Computed values

(2×1)-reconstructed Si(001) slab with the remaining surface sites capped by H atoms, reaction Si3H8(g) → Si3H7* + H* (dissociative adsorption) at the two atoms of one dimer (bare Si and bare Si), 2.36 nm² cell by RPBE//r2SCAN+rVV10 (remark: r2SCAN+rVV10 missed its lab check on barriers) → forward barrier from the adsorbed state 0.19 eV, ΔE‡ relative to separated reactants 0.39 eV, activation energy of the backward reaction 1.93 eV, overall kinetic barrier (largest E_later − E_earlier over all pairs of states) 0.39 eV
amorphous SiO2 with 4.1 OH per nm², reaction O-H* + ZrCp(NMe2)3 → O-Zr(NMe2)3* + CpH (ZrCp(NMe2)3 = (cyclopentadienyl)tris(dimethylamido)zirconium), 1.45 nm² cell by optB88-vdW//r2SCAN+rVV10 (remark: r2SCAN+rVV10 missed its lab check on barriers; a lower path may exist; one patch of a glass that a learned potential made; the saddle may be that of another motion; the slab has a lower form) → activation energy E_a referenced to the adsorbed state 1.24 eV, apparent barrier (transition state vs. separated reactants) -0.27 eV